First-principles data

HISS gives an O vacancy with 2 N in place of 2 O beside it near the interface of amorphous Al2O3 on β-Ga2O3(-201) (1.1 Å into the β-Ga2O3 from interface 1) (remark: one site in one model; a metastable level in HSE06; involves a charge at which two N have bonded as N2 or its anion; the defect moves or rebonds away from this site; includes a wider rearrangement of the stack; a broken-symmetry spin state; the same calculation in HSE06 missed its lab check) a (+3/+2) charge-state transition level above the valence-band edge of β-Ga2O3 of 2.09 eV.